Simulation summary

KCu3Se2 [C2/m]; r²SCAN; crystallographic density D_x 5.46 g/cm³; ΔE vs. competing phases 23 meV/atom; atomization energy per atom 3.45 eV per atom
Li₂GeSi [#123]; r²SCAN; crystallographic density D_x 3.25 g/cm³; ΔE vs. competing phases 94 meV/atom; atomization energy per atom 3.11 eV per atom; electronic density of states at the Fermi level N(E_F) 0.27 per eV per atom
MoAlB₄ [#191]; r²SCAN; crystallographic density D_x 5.36 g/cm³; ΔE vs. competing phases 85 meV/atom; atomization energy per atom 5.84 eV per atom; electronic density of states at the Fermi level N(E_F) 0.38 per eV per atom
EuIrBi [#62]; GGA-PBE; crystallographic density D_x 12.63 g/cm³; ΔE vs. competing phases 133 meV/atom; atomization energy per atom 4.39 eV per atom; electronic density of states at the Fermi level N(E_F) 1.13 per eV per atom
Fe₂O₃ [#163]; r²SCAN; crystallographic density D_x 5.05 g/cm³; ΔE vs. competing phases 108 meV/atom; atomization energy per atom 5.15 eV per atom [expt.: Fe2O3 (R-3c): cohesive energy 4.98 eV per atom; Fe2O3 (α (hematite), R-3c): density 5.26 g/cm³]
D022 NbAl₃; GGA-PBE; crystallographic density D_x 4.51 g/cm³; ΔE vs. competing phases -69 meV/atom; atomization energy per atom 4.74 eV per atom; electronic density of states at the Fermi level N(E_F) 0.15 per eV per atom [expt.: NbAl3 (DO22, I4/mmm): density 4.5 g/cm³ (approximate)]
Pr₃RuI₃ [#11]; r²SCAN; crystallographic density D_x 5.88 g/cm³; ΔE vs. competing phases -39 meV/atom
TcO(SO₄)·H₂O [#12]; r²SCAN; crystallographic density D_x 3.16 g/cm³; atomization energy per atom 4.36 eV per atom
Ca₂BrCl₃ [#31]; r2SCAN+rVV10; crystallographic density D_x 3.15 g/cm³; atomization energy per atom 4.29 eV per atom
CeNi₄Hg [#216]; GGA-PBE; crystallographic density D_x 10.70 g/cm³; ΔE vs. competing phases -20 meV/atom; atomization energy per atom 4.27 eV per atom; electronic density of states at the Fermi level N(E_F) 0.43 per eV per atom
RbCrBr3 [C2/c]; r2SCAN+rVV10; crystallographic density D_x 4.17 g/cm³; ΔE vs. competing phases -6 meV/atom; atomization energy per atom 3.22 eV per atom
RbTiF₄ [#123]; r2SCAN+U; crystallographic density D_x 3.38 g/cm³; ΔE vs. competing phases 32 meV/atom
A15 V₃Sb; GGA-PBEsol; crystallographic density D_x 7.89 g/cm³; electronic density of states at the Fermi level N(E_F) 0.47 per eV per atom
MnThSe₃ [#63]; r²SCAN; crystallographic density D_x 7.17 g/cm³; ΔE vs. competing phases 7 meV/atom; atomization energy per atom 4.94 eV per atom
chalcopyrite InGaP₂; r2SCAN+rVV10; crystallographic density D_x 4.53 g/cm³; ΔE vs. competing phases 11 meV/atom; atomization energy per atom 3.62 eV per atom
FeOF [Pmn21]; GGA-PBE; crystallographic density D_x 4.29 g/cm³; atomization energy per atom 4.58 eV per atom [expt.: FeOF (rutile, P42/mnm): density 4.55 g/cm³ (single crystal, X-ray density, X-ray cell)]
Ta4WAl3B [P-31m]; GGA-PBE; crystallographic density D_x 11.92 g/cm³; ΔE vs. competing phases -7 meV/atom; atomization energy per atom 6.77 eV per atom; electronic density of states at the Fermi level N(E_F) 0.25 per eV per atom
Y₁₂Ni₅Pd₂ [#44]; r²SCAN; crystallographic density D_x 5.76 g/cm³; atomization energy per atom 4.61 eV per atom; electronic density of states at the Fermi level N(E_F) 0.95 per eV per atom
NaZnAl [#74]; r²SCAN; crystallographic density D_x 3.34 g/cm³; atomization energy per atom 2.07 eV per atom; electronic density of states at the Fermi level N(E_F) 0.27 per eV per atom
Zr₃TiPt₂ [#227]; r²SCAN; crystallographic density D_x 10.23 g/cm³; ΔE vs. competing phases 56 meV/atom; atomization energy per atom 6.32 eV per atom; electronic density of states at the Fermi level N(E_F) 0.94 per eV per atom
Ca2MnSbO6 [P21/c]; GGA-PBE; crystallographic density D_x 4.90 g/cm³; atomization energy per atom 5.08 eV per atom; electronic density of states at the Fermi level N(E_F) 0.16 per eV per atom
Tl2CrO4 [P-3m1]; GGA-PBE; crystallographic density D_x 6.36 g/cm³; atomization energy per atom 4.42 eV per atom [expt.: Tl2CrO4 (Pnma): density 6.91 g/cm³]
MnNi6BeTe [Amm2]; r2SCAN+rVV10; crystallographic density D_x 7.95 g/cm³; ΔE vs. competing phases 61 meV/atom; atomization energy per atom 4.55 eV per atom; electronic density of states at the Fermi level N(E_F) 0.59 per eV per atom
Rb₂AsTe₃ [#3]; r2SCAN+rVV10; crystallographic density D_x 4.44 g/cm³; atomization energy per atom 2.70 eV per atom